First-principles data

BaV2(P2O7)2 [P-1], at 300 K; r²SCAN+U; lattice thermal conductivity (k$_L$): 3.3 W/(m·K); isotope-pure lattice thermal conductivity (LTC): 3.3 W/(m·K); lattice thermal conductivity at a grain size of 100 nm: 2.5 W/(m·K); lattice component of thermal diffusivity: 1.7 mm²/s; isochoric heat capacity Cv: 1.96 MJ/(m³ K); anharmonic linewidth/frequency (heat-capacity-weighted, %): 1.6
orthorhombic Ba$_4$AgCuO$_6$ [#63], at 600 K; r²SCAN; phonon thermal conductivity along the a axis: 2.0 W/(m·K); b-direction phonon thermal conductivity k$_{ph}$: 1.7 W/(m·K); κ$_L$ along c: 1.8 W/(m·K)
cubic Cr$_4$SnSe$_8$ [#216], at 600 K; r²SCAN (remark: metallic, and in good metals electrons carry most of the heat; the lattice part leaves out scattering by electrons, so may be too high); lattice thermal conductivity (k$_L$): 3.4 W/(m·K); isotope-pure lattice thermal conductivity (LTC): 3.4 W/(m·K); lattice thermal conductivity at a grain size of 100 nm: 2.1 W/(m·K); lattice component of thermal diffusivity: 1.9 mm²/s; isochoric heat capacity Cv: 1.74 MJ/(m³ K); anharmonic linewidth/frequency (heat-capacity-weighted, %): 2.1
orthorhombic ordered Hf$_{0.5}$Ti$_{0.5}$O$_2$ [#18], at 600 K; r²SCAN; phonon thermal conductivity along the a axis: 2.8 W/(m·K); b-direction phonon thermal conductivity k$_{ph}$: 3.6 W/(m·K); κ$_L$ along c: 2.0 W/(m·K)
Sr2ThH8 [No. 71], for T = 300 K; r²SCAN; phonon thermal conductivity along the a axis: 12 W/(m·K); b-direction phonon thermal conductivity k$_{ph}$: 8.7 W/(m·K); κ$_L$ along c: 7.6 W/(m·K)
BaMgSn [Pnma], at 600 K; r²SCAN; lattice thermal conductivity (k$_L$): 1.1 W/(m·K); isotope-pure lattice thermal conductivity (LTC): 1.1 W/(m·K); lattice thermal conductivity at a grain size of 100 nm: 0.91 W/(m·K); lattice component of thermal diffusivity: 0.88 mm²/s; isochoric heat capacity Cv: 1.26 MJ/(m³ K); anharmonic linewidth/frequency (heat-capacity-weighted, %): 3.3
monoclinic CaTe$_2$O$_5$ [#14], at 300 K; r²SCAN; phonon thermal conductivity along the a axis: 1.4 W/(m·K); b-direction phonon thermal conductivity k$_{ph}$: 1.1 W/(m·K); κ$_L$ along c: 1.8 W/(m·K)
monoclinic Na$_4$PbGe$_2$S$_6$ [#5], at 300 K; r²SCAN; phonon thermal conductivity along the a axis: 0.90 W/(m·K); b-direction phonon thermal conductivity k$_{ph}$: 0.81 W/(m·K); κ$_L$ along c: 1.1 W/(m·K)
Hf2TiPt4Sb4 [I-42m], at 600 K; r²SCAN; lattice thermal conductivity (k$_L$): 4.9 W/(m·K); isotope-pure lattice thermal conductivity (LTC): 5.0 W/(m·K); lattice thermal conductivity at a grain size of 100 nm: 2.9 W/(m·K); lattice component of thermal diffusivity: 2.7 mm²/s; isochoric heat capacity Cv: 1.83 MJ/(m³ K); anharmonic linewidth/frequency (heat-capacity-weighted, %): 1.0
tetragonal Hf$_2$TiO$_6$ [#136], at 600 K; r²SCAN; lattice thermal conductivity (k$_L$): 3.5 W/(m·K); isotope-pure lattice thermal conductivity (LTC): 3.6 W/(m·K); lattice thermal conductivity at a grain size of 100 nm: 3.1 W/(m·K); lattice component of thermal diffusivity: 1.1 mm²/s; isochoric heat capacity Cv: 3.25 MJ/(m³ K); anharmonic linewidth/frequency (heat-capacity-weighted, %): 7.5
Ca3CuRhO6 [C2/c], at 300 K; r²SCAN; phonon thermal conductivity along the a axis: 4.0 W/(m·K); b-direction phonon thermal conductivity k$_{ph}$: 2.7 W/(m·K); κ$_L$ along c: 4.6 W/(m·K)
orthorhombic GaO [#44], at 600 K; r²SCAN; phonon thermal conductivity along the a axis: 18 W/(m·K); b-direction phonon thermal conductivity k$_{ph}$: 9.9 W/(m·K); κ$_L$ along c: 14 W/(m·K)